aqueous Ge-O scission with HCl as the etching species (Ge(OH)3-OGe(OH)3 cluster for GeO2), 3 further explicit waters, etchant at 1 mol/L, its parts already together, associative path; PBE0-D3(BJ)/SMD//B3LYP-D4 (remark: this method missed its lab check); Δ‡G at 25 °C (greatest increase from the reactants or any preceding local minimum): 26.8 kJ mol⁻¹; decadic logarithm of the Eyring–Polanyi rate per bond in s⁻¹ at 25 °C with the pre-formed etchant complex at 1 mol dm⁻³: 8.1
β-Ga2O3 (C2/m), Se on O's site, threefold (two octahedral Ga neighbors) O site, neutral, 1e20 defects/cm³, averaged over directions; r2SCAN + T-matrix and Boltzmann transport (remark: this method missed its lab check); lattice thermal conductivity κL at 300 K for a boundary mean free path of 20 nm: 5.37 W/m-K; lattice thermal conductivity κL at 300 K for a boundary mean free path of 100 nm: 8.63 W/m-K; lattice thermal conductivity κL at 300 K for a boundary mean free path of 1000 nm: 13.2 W/m-K
4H-SiC (P63mc), B on C's site next to a vacancy of C, 4H polytype, charge 0, spin 1/2, on the quasi-cubic site of C and the quasi-cubic site of C, about C1 symmetry, nucleus: C with 4 Si at 1.86 to 1.90 Å, 1.86 Å from the atom with the most spin; HSE06; isotropic ¹³C hyperfine coupling constant: 20.1 MHz; dipolar ¹³C hyperfine coupling constant T (A∥ = a_iso + 2T): 2.96 MHz; Voronoi atomic spin population ρ: 0.032 electrons; atomic s spin population ρs (PAW sphere): 0.003 electrons; site-projected net spin of p character (PAW sphere): 0.014 electrons
a-InGaZnO (In:Ga:Zn = 10:1:1), O atom (bonded to 2 In and 1 Ga; 2.55 Å from the defect) at an O vacancy (charge +2; the missing O was bonded to 2 In, 1 Ga and 1 Zn; nearest metals Zn at 1.9 Å, In at 2.3 Å, In at 2.5 Å, Ga at 2.5 Å and Ga at 3.6 Å); r2SCAN (remark: not checked against measurements; a learned potential made the glass; without the cell's charged background, about 0.2 eV higher per unit of positive charge; with the core hole its sign may differ); initial-state O 1s binding energy relative to the average for oxygen in the defect-free film: 0.16 eV; ΔEB(O 1s, initial state) with respect to the same site in the defect-free cell: 0.52 eV
one K atom on free-standing monolayer InSe with one Se vacancy in the upper face, where it lands from above; r2SCAN+rVV10 (remark: this method missed its lab check); height relative to the layer mid-plane (negative below): 4.59 Å
the gas-phase dissociative electron attachment e⁻ + Ru(iPrCp) → Ru + iPrCp⁻; PBE0-D3(BJ)//ωB97X-D3(BJ) (remark: not checked against measurements; an atom's spin-orbit lowering may be too small); thermochemical threshold at 0 K: 1.42 eV
Ru2Si (Pnma), Si-on-Ru antisite defect, site of multiplicity 4 and symmetry .m., lowest such form found; RPBE + dilute-defect thermodynamics (remark: not checked against measurements); Arrhenius formation energy at 300 °C at exact stoichiometry: 1.00 eV; Arrhenius formation energy at 300 °C in Ru-rich material (0.2 at.% excess Ru): 2.00 eV; Arrhenius formation energy at 300 °C in Si-rich material (0.2 at.% excess Si): -0.01 eV
the CsCl-type RhAl(110) / 4 atomic planes of rock-salt TiN(001) / CsCl-type RhAl(110) junction, listed from the bottom up, matched at 7:10:7 surface cells, strained by up to 1%, each crystal's close-packed rows turned from the last one's by 9° then 9°; LAK + Landauer transport (remark: the same calculation in r2SCAN missed its lab check on sharp joins of pure metals; an idealized interface); specific resistance (resistance × area): 7.29 fΩ m²; mean electron reflection probability: 74.0 %; G/A (Landauer): 0.1014 ×10¹⁵ S/m²
dissociative attachment process e + SiHBr3 → Br⁻ + SiHBr2 in the gas phase; B2GP-PLYP-D3(BJ)//ωB97X-D3(BJ) (remark: not checked against measurements); thermochemical threshold at 0 K: 0.59 eV
vacant O site in amorphous In–Zn oxide (In:Zn = 1:1), Fermi level at the conduction band minimum, against ½O2; HISS (remark: a learned potential made the glass; not checked against measurements); σ over samples of min E_f + Em (long-range), charge +2: 0.32 eV
bulk solid phase of LaCl3 (P63/m), etch reaction LaCl3(s) + 3 CH4(g) → La(CH3)3(g) + 3 HCl(g); r2SCAN+rVV10; overall reaction energy, normalised to the number of atoms removed: 11.92 eV
single In dopant replacing a host atom 4.7 Å under the Al(111) surface; r2SCAN+rVV10 on rescaled rev-vdW-DF2 geometries (remark: the same calculation in rev-vdW-DF2 missed its lab check on pure metals); ΔE_sub (In from InH3(g) − 3/2 H2(g), Al to Al(s)): -1.22 eV
Nb/N co-substituted polar orthorhombic ZrO2, Nb at 12.5% of the cation sublattice and N at 6.25% of the anion sublattice, stress-free, one quasi-random Zr28Nb4O60N4 cell; r2SCAN+rVV10; direction-averaged clamped-strain static permittivity: 27.6; static relative permittivity εr along the long axis a at constant strain: 22.9; low-frequency dielectric constant along [010], clamped cell: 29.1; static dielectric constant parallel to the polarization axis c at constant strain: 30.6
IrAl film growth from IrCl(CO)3–AlH3(N(CH3)3) thermal ALD cycles on IrAl(110) terminated by both aluminum and iridium, doses: 10 Pa for 2 s then 100 Pa for 10 s, with 5 s purges; a mean-field microkinetic model on r2SCAN+rVV10//rev-vdW-DF2 (worse than guessing on published processes) (remark: this model missed its lab check; growth from the precursor alone may be false; the model has no sink for the precursor's carbon, so any that stays limits growth; saturation is unsure, as dense layers rebuild the surface; unlimited, CVD-like growth from an endless supply of gas, off the film's composition, with solid C favoured; the amount may depend on the film's assumed reach; the co-reactant alone keeps depositing its own metal); net growth per cycle (GPC) of Al at 300 °C: 750 atoms/nm²; net growth per cycle (GPC) of Ir at 300 °C: 110 atoms/nm²; net growth per cycle (GPC) of Al at 400 °C: 48000 atoms/nm²; net growth per cycle (GPC) of Ir at 400 °C: 180 atoms/nm²
C2F6/hydroxylated α-Al2O3(0001), bridging OH density 15.3 nm⁻², coverage 0.73 per nm², intact; rev-vdW-DF2//r2SCAN+rVV10 (remark: not checked against measurements); E_ads (negative for stable adsorption): -0.21 eV
Mo(110) surface with a 1/2 ML (2×1) oxygen overlayer in threefold sites, surface Mo atom (bonded to O and 10 Mo, and to Br of the adsorbate; 1.0 Å below the adsorbate-free surface's top heavy atom; one of 3 alike) beside intact adsorbed HfBr4, coverage 0.89 per nm²; r2SCAN on r2SCAN+rVV10 geometries (remark: partly dissociated, with a bond stretched by over 18%); ground-state q_Bader(Mo): 0.37 e; Bader charge on core-ionised Mo, counting the hole's positive charge: -0.07 e; range of initial-state Mo 3d5/2 core-level shifts among like atoms (max − min): 0.31 eV